We ran r²SCAN on gold gallium sulfide (AuGaS$_{2}$) [Cc] and found that its modulus of rigidity (Hill average) is 18.68 GPa, its aggregate Young's modulus Y (VRH) is 46.97 GPa, its ν$_{VRH}$ is 0.257, its longitudinal sound velocity v$_{l}$ (polycrystalline) is 3.019 km/s and its S-wave velocity of the polycrystalline material is 1.727 km/s. We ran PBEsol on RbGaGeBrCl$_{5}$ [P1] and found that its modulus of rigidity (Hill average) is 5.40 GPa, its aggregate Young's modulus Y (VRH) is 14.42 GPa, its highest zone-center phonon frequency of the computed cell is 284.2 cm-1, its ν$_{VRH}$ is 0.335, its longitudinal sound velocity v$_{l}$ (polycrystalline) is 2.717 km/s and its S-wave velocity of the polycrystalline material is 1.353 km/s. We ran PBEsol on lithium yttrium lutetium antimonide (Li$_{6}$YLuSb$_{4}$) [C2/m] and found that its modulus of rigidity (Hill average) is 35.72 GPa, its aggregate Young's modulus Y (VRH) is 85.57 GPa, its ν$_{VRH}$ is 0.198, its longitudinal sound velocity v$_{l}$ (polycrystalline) is 4.185 km/s, its S-wave velocity of the polycrystalline material is 2.569 km/s and its Debye temperature derived from elastic moduli is 309.6 K. We ran MACE-MPA-0 (machine-learned potential) on TlAsSe2 [R3m] and found that its modulus of rigidity (Hill average) is 13.96 GPa, its aggregate Young's modulus Y (VRH) is 36.01 GPa, its C11 is 54.04 GPa, its C12 is 21.52 GPa, its C13 is 18.98 GPa and its C33 is 35.81 GPa. We ran SevenNet-0 (machine-learned potential) on intermetallic V$_{2}$FePd$_{5}$ [I4/mmm] and found that its modulus of rigidity (Hill average) is 42.41 GPa, its aggregate Young's modulus Y (VRH) is 117.2 GPa, its C11 is 190.0 GPa, its C12 is 172.4 GPa, its C13 is 128.3 GPa and its C33 is 243.9 GPa. We ran MACE-MPA-0 (machine-learned potential) on In2Al5Sb7 [R3m] and found that its modulus of rigidity (Hill average) is 21.86 GPa, its aggregate Young's modulus Y (VRH) is 56.83 GPa, its C11 is 80.96 GPa, its C12 is 32.03 GPa, its C13 is 27.68 GPa and its C33 is 89.41 GPa. We ran PBEsol on Sr$_{2}$TiGeO$_{6}$ [Fm$\bar{3}$m] and found that its modulus of rigidity (Hill average) is 120.5 GPa, its aggregate Young's modulus Y (VRH) is 297.5 GPa, its ν$_{VRH}$ is 0.234, its longitudinal sound velocity v$_{l}$ (polycrystalline) is 7.789 km/s and its S-wave velocity of the polycrystalline material is 4.587 km/s. When HfPdAgZn [F-43m] is calculated with PET-OMAD-S (machine-learned potential), the modulus of rigidity (Hill average) is 24.22 GPa, the aggregate Young's modulus Y (VRH) is 68.69 GPa, the C11 is 150.3 GPa, the C12 is 133.6 GPa, the C44 is 47.57 GPa and the ν$_{VRH}$ is 0.418. We ran PBEsol on In$_{5}$NP$_{4}$ [Imm2] and found that its modulus of rigidity (Hill average) is 33.68 GPa, its aggregate Young's modulus Y (VRH) is 87.70 GPa, its ν$_{VRH}$ is 0.302, its Vickers hardness predicted by an empirical model is 5.086 GPa, its longitudinal sound velocity v$_{l}$ (polycrystalline) is 4.812 km/s and its S-wave velocity of the polycrystalline material is 2.563 km/s. When Na2MgTiTe4 [P2/m] is calculated with PBEsol, the modulus of rigidity (Hill average) is 17.72 GPa, the aggregate Young's modulus Y (VRH) is 45.36 GPa, the ν$_{VRH}$ is 0.280, the longitudinal sound velocity v$_{l}$ (polycrystalline) is 3.461 km/s, the S-wave velocity of the polycrystalline material is 1.913 km/s and the Debye temperature derived from elastic moduli is 211.7 K. When lead mercury zinc sulfide (PbHg$_{2}$ZnS$_{4}$) [I$\bar{4}$2m] is calculated with PET-OMAD-S (machine-learned potential), the modulus of rigidity (Hill average) is 5.60 GPa, the aggregate Young's modulus Y (VRH) is 16.23 GPa, the C11 is 71.92 GPa, the C12 is 54.23 GPa, the C13 is 49.49 GPa and the C33 is 50.61 GPa. When cesium potassium telluride (CsKTe) [P4$_{2}$/mmc] is calculated with MACE-MPA-0 (machine-learned potential), the modulus of rigidity (Hill average) is 2.62 GPa, the aggregate Young's modulus Y (VRH) is 7.33 GPa, the C11 is 16.53 GPa, the C12 is 10.76 GPa, the C13 is 8.16 GPa and the C33 is 19.71 GPa. When intermetallic Ni$_{2}$AuGa [Cmmm] is calculated with PET-OMat-S (machine-learned potential), the modulus of rigidity (Hill average) is 45.66 GPa, the aggregate Young's modulus Y (VRH) is 125.0 GPa, the ν$_{VRH}$ is 0.369, the longitudinal sound velocity v$_{l}$ (polycrystalline) is 4.303 km/s, the S-wave velocity of the polycrystalline material is 1.961 km/s and the Debye temperature derived from elastic moduli is 276.9 K. When intermetallic CsK$_{2}$Bi [Fm$\bar{3}$m] is calculated with PET-OMAD-S (machine-learned potential), the modulus of rigidity (Hill average) is 7.81 GPa, the aggregate Young's modulus Y (VRH) is 19.24 GPa, the C11 is 18.81 GPa, the C12 is 8.56 GPa, the C44 is 10.36 GPa and the ν$_{VRH}$ is 0.232. We ran PET-OMat-S (machine-learned potential) on Y$_{4}$Fe$_{4}$B$_{3}$C [I4mm] (remark: doubtful: it relaxed to a cell whose proportions differ from the given one's by over 8%) and found that its modulus of rigidity (Hill average) is 49.31 GPa, its aggregate Young's modulus Y (VRH) is 116.5 GPa, its highest zone-center phonon frequency of the computed cell is 561.7 cm-1, its ΔH$_{mix}$ relative to YFeB (P4/nmm) and YFeC (P4/nmm) is 0.968 meV atom⁻¹, its ν$_{VRH}$ is 0.181 and its longitudinal sound velocity v$_{l}$ (polycrystalline) is 4.820 km/s. When Ga$_{2}$Al$_{2}$PSb$_{3}$ [R3m] is calculated with PET-MAD-S 1.6 (machine-learned potential), the modulus of rigidity (Hill average) is 30.78 GPa, the aggregate Young's modulus Y (VRH) is 77.60 GPa, the C11 is 96.95 GPa, the C12 is 33.16 GPa, the C13 is 27.95 GPa and the C33 is 114.7 GPa.